First-principles data

formula, space group, system, functional, remark, result, lab value
fluorite-type Al₂Cu, -, elements: metals, r2SCAN, -, lowest E_f (antisite pair) 1.74 eV, -
Co-Ni-Zn compound Co₂Ni₂Zn, "I4/mmm, No. 139", -, r2SCAN, -, ρ_calc 9.04 g/cm³; formation energy ΔE_cp relative to the most competing phases 40 meV atom⁻¹; cohesive energy per atom 4.12 eV/atom; total DOS at the Fermi energy 0.56 per eV per atom, -
trirutile Al₂TeO₆, -, -, HSE06, -, calculated minimum direct band gap 4.23 eV, -
tetragonal VLaO₄, "I4₁/amd, No. 141", -, r2SCAN, -, heat of formation -3.29 eV/atom, -
Ni5AlP, P4/mmm, -, r2SCAN, -, heat of formation -0.41 eV/atom, -
cesium strontium fluoride Cs₂SrF₄, "I4/mmm, No. 139", -, r2SCAN, -, bulk modulus K 34 GPa, -
Co-Ir compound Co₃Ir, "P6₃/mmc, No. 194", -, r2SCAN, -, ρ_calc 13.00 g/cm³; formation energy ΔE_cp relative to the most competing phases 16 meV atom⁻¹; cohesive energy per atom 5.31 eV/atom; total DOS at the Fermi energy 0.76 per eV per atom, -
ordered Ge₀.₁₂₅Si₀.₈₇₅, "R3̄m, No. 166", -, HSE06, -, calculated bandgap energy 0.84 eV, -
AlBeGeN₃, "Cmc2₁, No. 36", -, r2SCAN, -, volume per atom 9.7 A^3/atom, -
Hf13Ta2WC9N7, P4/mmm, -, r2SCAN, -, volume per atom 11.8 A^3/atom, -
CaLa2Ga6, P6/mmm, (11-21) surface, r2SCAN, -, work function Φ 3.72 eV, -
BeBaHF₃, "Pnma, No. 62", -, r2SCAN, -, ρ_calc 4.17 g/cm³; formation energy ΔE_cp relative to the most competing phases 25 meV atom⁻¹; cohesive energy per atom 4.85 eV/atom, -
Zn₂MgTeSe₂, "P2₁, No. 4", -, r²SCAN+rVV10, -, heat of formation -0.91 eV/atom, -
Ga₅As₃Te₃, "P31m, No. 157", neutral V_Ga, r2SCAN, -, vacancy-induced change in total magnetic moment 0.00 Bohr magnetons, -
NdThGeTaO₈, "I4̄, No. 82", -, r2SCAN, -, electronic contribution to the dielectric constant 4.21; lowest optical phonon frequency at Γ 69 1/cm; highest phonon frequency at Γ with the non-analytical term correction 836 1/cm, -
C14 Laves phase ScTc2, P63/mmc, -, r2SCAN, -, ρ_calc 7.95 g/cm³; formation energy ΔE_cp relative to the most competing phases -109 meV atom⁻¹; cohesive energy per atom 5.84 eV/atom; total DOS at the Fermi energy 1.05 per eV per atom, -
SnS2, Ibam, (110) surface, r²SCAN+rVV10, -, ionization potential 6.80 eV, "SnS2 (P-3m1): ionisation energy 6.44 eV (single crystal, 300 K, slight surface contamination, possible band bending, XPS)"
AlLiSi₂As₄, "I4̄, No. 82", -, an optimally tuned hybrid with spin-orbit coupling, -, calculated bandgap energy 1.86 eV, -
aluminum tungsten nitride Al₃W₄N₈, "P6₃/mmc, No. 194", (101̄1) surface plane, r2SCAN, -, surface formation energy 2.15 J m-2, -
strontium copper oxide SrCu₂O₄, "Cmmm, No. 65", -, HSE06, -, net magnetic moment μ 0.00 μ_B/atom, -
osmium gallium silicide Os₂Ga₅Si, "Cmm2, No. 35", (001) surface plane, r2SCAN, -, surface formation energy 1.37 J m-2, -
WN₁₈, "P3̄, No. 147", -, DD-r²SCANH with spin-orbit coupling, -, calculated bandgap energy 3.97 eV, -
barium niobium oxide BaNb₃O₆, "R32, No. 155", -, r2SCAN, -, bulk modulus K 126 GPa, -
molybdenum zinc nitride Mo₂ZnN, "P6₃/mmc, No. 194", (202̄1) surface plane, PBEsol, perhaps lowered by a distortion, surface formation energy 2.20 J m-2, -